According to LDA, the (11-20) surface plane of TiTa3C3 (titanium tantalum carbide) [R3m, No. 160] (4.6 Å thick layer) has an avg. NN distance rNN of 2.038 Å, a film thickness measured between the outermost atomic centers of 3.057 Å and a shortest interatomic contact of 1.989 Å.
According to r2SCAN, a (100)-oriented ordered Al0.5Ga0.5N surface [P-4m2, No. 115] (14.1 Å thick layer) has an avg. NN distance rNN of 1.884 Å, a film thickness measured between the outermost atomic centers of 12.59 Å and a shortest interatomic contact of 1.784 Å.
At the PBE level, the (10-10) surface plane of IrCo intermetallic [P63/mmc, No. 194] (6.9 Å thick layer) (remark: not the ground state) shows an avg. NN distance rNN of 2.546 Å, a film thickness measured between the outermost atomic centers of 5.718 Å and a shortest interatomic contact of 2.497 Å.
At the PBE+D3(BJ) level, a sheet of BiSbSeTe2 [C2/m] (1 layer) shows an avg. NN distance rNN of 2.984 Å, a thickness excluding van der Waals radii of 7.193 Å, an a-axis lattice constant of 4.215 Å and a b of 7.313 Å.
According to PBE+D3(BJ), a sheet of YTe3 (yttrium telluride) [Cmcm, No. 63] (2 ML) has an avg. NN distance rNN of 3.094 Å, a thickness excluding van der Waals radii of 21.63 Å and an average interlayer spacing of 12.59 Å.
At the r2SCAN level, the (100) surface plane of Ru3Ga intermetallic [I4/mmm, No. 139] (7.4 Å thick layer) shows an avg. NN distance rNN of 2.551 Å, a film thickness measured between the outermost atomic centers of 5.816 Å and a shortest interatomic contact of 2.508 Å.
According to r²SCAN+D3(BJ), a sheet of B4N3P [R-3m, No. 166] (2 ML) has an avg. NN distance rNN of 1.509 Å, a thickness excluding van der Waals radii of 5.515 Å and an average interlayer spacing of 3.587 Å.
According to PBEsol, a (010)-oriented HfTa2ZrNbC5 surface [Imm2, No. 44] (6.8 Å thick layer) has an avg. NN distance rNN of 2.187 Å, a film thickness measured between the outermost atomic centers of 4.656 Å and a shortest interatomic contact of 2.062 Å.
According to PBEsol, a (010)-oriented ordered Hg0.4Zn0.6S0.8Se0.2 surface [Imm2, No. 44] (5.9 Å thick layer) has an avg. NN distance rNN of 2.357 Å, a film thickness measured between the outermost atomic centers of 4.381 Å and a shortest interatomic contact of 2.277 Å.
According to PBE, a (11-20)-oriented ordered ZnS0.4Se0.4Te0.2 surface [R3m, No. 160] (6.1 Å thick layer) has an avg. NN distance rNN of 2.373 Å, a film thickness measured between the outermost atomic centers of 4.788 Å and a shortest interatomic contact of 2.271 Å.
According to PBE, a (001) film of Te (about 10 Å thick, with Se for the outermost Te) has an avg. NN distance rNN of 2.788 Å, a thickness excluding van der Waals radii of 5.576 Å and a shortest interatomic distance between a substituted site and the remainder of the film of 2.788 Å.
At the PBE+D3(BJ) level, a sheet of BiSbSe3 [R3m, No. 160] (3 ML) shows an avg. NN distance rNN of 2.863 Å, a thickness excluding van der Waals radii of 25.86 Å and an average interlayer spacing of 9.458 Å.
According to PBEsol, the (100) surface of NbAs [I41md] (5.2 Å film) has an avg. NN distance rNN of 2.544 Å, a film thickness measured between the outermost atomic centers of 3.578 Å and a shortest interatomic contact of 2.447 Å.
According to PBEsol, the (010) surface of ZrTiSi4 [Amm2] (3.6 Å film) has an avg. NN distance rNN of 2.437 Å, a film thickness measured between the outermost atomic centers of 2.734 Å and a shortest interatomic contact of 2.359 Å.
According to PBE, a (110)-oriented HfSiO4 surface [F-43m, No. 216] (11.7 Å thick layer) has an avg. NN distance rNN of 1.679 Å, a film thickness measured between the outermost atomic centers of 11.09 Å and a shortest interatomic contact of 1.553 Å.
According to PBE, the (11-20) surface of BeZnO2 [P3m1] (7.4 Å film) has an avg. NN distance rNN of 1.692 Å, a film thickness measured between the outermost atomic centers of 6.303 Å and a shortest interatomic contact of 1.546 Å.